1. BaMoO3(110)/BP(110) contact: r2SCAN+rVV10 with HSE06 band edges (remark: this method failed a lab check: a barrier's change between two metals on one substrate) electron barrier 1.33 eV, hole barrier 0.62 eV
2. InGaAs2/Al0.8Si0.2O1.6 interface: dielectric-dependent PBE0 (remark: a learned potential made the glass; this method failed its lab check) theoretical insulator gap 7.533 eV
3. Ir3Si(101)/Y2Si2O7(110) contact: r2SCAN+rVV10 with HSE06 band edges (remark: this method failed a lab check: a barrier's change between two metals on one substrate) electron barrier 2.97 eV, hole barrier 3.64 eV
4. AlF3(01-12) on top of K2PdCl4(001): r2SCAN+rVV10 with HSE06 band edges valence offset (film less substrate) -8.29 eV, conduction offset (film less substrate) -0.59 eV
5. W5Si3(110)/trigonal SiO2(01-11) contact: r2SCAN+rVV10 with HSE06 band edges (remark: this method failed a lab check: a barrier's change between two metals on one substrate) electron barrier 4.25 eV, hole barrier 3.61 eV
6. Mg in place of Al or Ga at the interface of Al0.25Ga0.75N on GaN(0001), 2.85×10¹⁴ per cm²: hybrid DFT (HSE06) energy relative to the main interface site (in place of Ga, in the interior of GaN) 0.00 eV, energy relative to the main interface site (in place of Ga, in the third atomic layer of GaN) 0.00 eV, energy relative to the main interface site (in place of Ga, in the first atomic layer of GaN) -0.01 eV, energy relative to the main interface site (in place of Ga, in the interior of Al0.25Ga0.75N) 0.05 eV
7. Ti2O(0001)/RbLaS2(0001) stack: r2SCAN+rVV10 shortest distance across 2.85 Å, interface dipole 3.23 eV
8. SrHfO3/SrTi0.5Zr0.5O3 heterostructure, strained to SrHfO3 (001): a dielectric-dependent hybrid with spin–orbit coupling hole barrier from the first layer into the second -0.372 eV, theoretical first layer's gap 6.437 eV, theoretical second layer's gap 4.427 eV
9. In(101)/zircon-type HfSiO4(101): r2SCAN+rVV10 (remark: this method failed a lab check: a work of adhesion's change between two substrates) work of separation 0.91 J/m², work of adhesion (at most twice the metal's surface energy) 0.91 J/m²
10. crystalline Ag on top of Al2O3: DFT (r2SCAN) (remark: a learned potential made the glass; this method failed its lab check) effective work function 4.334 eV
11. triclinic HfZrO4(001)/Rh(100) stack: r2SCAN+rVV10 (remark: an idealized interface; this method failed its lab check) inverse interface capacitance with frozen ions 0.0 m²/F, added equivalent oxide thickness with frozen ions 0.0 Å
12. Ru2Si on Si(001), with segregated Ga: r2SCAN with HSE06 band edges (remark: this method failed its lab check) electron barrier 0.71 eV, hole barrier 0.41 eV
13. P42/mnm SnO2(101) on Pbam PbZrO3(011): r2SCAN+rVV10 work of separation 1.47 J/m², shortest distance across 2.00 Å, interface dipole 0.68 eV
14. GeAsSe(001) on top of KBr(100): r2SCAN+rVV10 with HSE06 band edges valence offset (film less substrate) 0.73 eV, conduction offset (film less substrate) -2.51 eV
15. Ru(0001)/thortveitite-type Y2Si2O7(111): r2SCAN+rVV10 with HSE06 band edges electron barrier 2.38 eV
16. Ta2AlC/diamond(001) Schottky junction: DFT (r2SCAN) interface energy 3.10 J/m²
17. CaCd2P2(10-11) on top of MgGeP2(110): r2SCAN+rVV10 with HSE06 band edges valence offset (film less substrate) 0.85 eV, conduction offset (film less substrate) 0.39 eV
18. Pt(111)/scheelite-type SrMoO4(112): r2SCAN+rVV10 with HSE06 band edges electron barrier 2.14 eV
19. Zr5Ge3/GaAs(001) Schottky junction: r2SCAN with HSE06 band edges (remark: this method failed its lab check) electron barrier 0.65 eV, hole barrier 0.58 eV
20. IrRu on top of Al2O3: DFT (r2SCAN) (remark: a learned potential made the glass) work function of the parted electrode 4.755 eV, unrelaxed work of separation 1.622 J/m²
21. 1L-SnS2 on a RuAl(110) electrode: r2SCAN+rVV10 (remark: the sheet didn't stay whole) unrelaxed work of separation 5.449 J/m², spacing 1.81 Å, work function of the contact 4.852 eV, change of vacuum level on adding the sheet 0.946 eV
22. I-42m Cu2CdSiTe4(110) on C2/m As2Te3(201): r2SCAN+rVV10 work of separation 0.34 J/m², shortest distance across 2.48 Å, interface dipole 0.35 eV
23. Sb2S3(100) on top of Cu2HgGeS4(001): r2SCAN+rVV10 with HSE06 band edges valence offset (film less substrate) -0.80 eV, conduction offset (film less substrate) -0.10 eV
24. NbRu(111)/TmOI(001) contact: r2SCAN+rVV10 with HSE06 band edges (remark: this method failed a lab check: a barrier's change between two metals on one substrate; 4f levels left out) electron barrier 0.90 eV, hole barrier 3.12 eV
25. largely disordered NiSr on top of HfO2: DFT (r2SCAN) (remark: a learned potential made the glass) work function of the parted electrode 2.636 eV, unrelaxed work of separation 2.832 J/m²
26. CuAlSe2(110) on top of BeTe(110): hybrid DFT (HSE06) (remark: this method missed its lab check) conduction offset (film less substrate) -0.63 eV
27. Fddd TiSi2(111) on Cmce CoGe2(111): r2SCAN+rVV10 work of separation 2.27 J/m², shortest distance across 2.10 Å, contact potential -0.08 eV
28. WC/InGaP2(001) Schottky junction: DFT (r2SCAN) interface energy 2.12 J/m²
29. I4/mmm Ca4P2O(101) on Pmn21 Ag3PSe4(010): r2SCAN+rVV10 work of separation 1.09 J/m², shortest distance across 2.32 Å, interface dipole -1.71 eV
30. Al(001)/ζ-Fe2N-type Mo2C(110): r2SCAN+rVV10 (remark: this method failed its lab check) work of separation 3.83 J/m², work of adhesion (at most twice the metal's surface energy) 2.39 J/m², contact angle 0 degrees
31. Si→Sb substitution at the CoSi2(110)/Si(110) junction interface, areal density 0.8 × 10¹⁴ cm⁻²: DFT (r2SCAN) (remark: the contact is strongly strained; an idealized interface; this method failed its lab check) segregation energy (from the interior of Si) -0.59 eV, segregation energy (from the interior of CoSi2) -0.94 eV
32. ZrGeTe4(010)/RbSmO2(10-14) stack: r2SCAN+rVV10 work of separation 0.29 J/m², shortest distance across 2.76 Å, interface dipole 1.17 eV